Simulation summary

* (100) Ga3Al2P3Sb2 surface (Imm2), film 6.1 angstroms in thickness: DFT-r2SCAN electron affinity (EA) 4.9 eV
* As2Se3 (C2/m), two-dimensional (2D) nanosheet, 1-layer: HSE06@PBE electron affinity (EA) 4.1 eV
* (001) Ca2BiF surface (P2_1/c), film 10.3 angstroms in thickness: vdW-DF3-opt1 electron affinity (EA) 2.8 eV
* Mo2SSe2Te (Cm), two-dimensional (2D) nanosheet, 1-layer: HSE06+D3 (remark: doubtful) electron affinity (EA) 3.8 eV
* (110) Ga2GeSe surface (I-42d), film 10.1 angstroms in thickness: vdW-DF-cx electron affinity (EA) 3.9 eV
* (001) TlAt surface (Fm-3m), film 10.5 angstroms in thickness: DFT-r2SCAN electron affinity (EA) 3.0 eV
* BiSF, O substituting for S in a sheet, 14.3% O: MS0 (remark: doubtful) electron affinity (EA) 5.0 eV
* (001) low-temperature orthorhombic NaCN surface (Pmmn), film 14.6 angstroms in thickness: DFT-r2SCAN electron affinity (EA) 2.5 eV
* MgTe (R-3m), two-dimensional (2D) nanosheet, 1-layer: TASK electron affinity (EA) 1.8 eV
* ScSb3Se4Te2 (Pm), two-dimensional (2D) nanosheet, 1-layer: r²SCAN+D3(BJ) (remark: doubtful) electron affinity (EA) 3.7 eV
* Bi5SbS3Te6, two-dimensional (2D) nanosheet: WC (remark: doubtful) electron affinity (EA) 4.5 eV
* (11-20) ilmenite NiTiO3 surface (R-3), film 7.5 angstroms in thickness: r²SCAN+rVV10 (remark: not the ground state) electron affinity (EA) 5.1 eV
* Cd2HgTe3 (Pmn21), (100) surface, 9.2 Å film: DFT-HSE06 electron affinity (EA) 3.8 eV
* In5As2Sb3 (Cm), (010) surface, 4.5 Å film: DFT-PBEsol electron affinity (EA) 3.7 eV
* CaTiN2 (Pmmn), (100) surface, 5.4 Å film: DFT-PBEsol electron affinity (EA) 2.1 eV
* (100) BaAgBi surface (P4/nmm), film 12.4 angstroms in thickness: DFT-HSE06 electron affinity (EA) 3.0 eV